{"compound": "protonolysis reaction BCl3(g) + CH3CH(CH3)OH(g) → BCl2OCH(CH3)2(g) + HCl(g)", "method": "PW6B95-D3(BJ)//ωB97X-D3(BJ)", "reaction enthalpy ΔHr (298 K) [kJ mol⁻¹]": -70.2}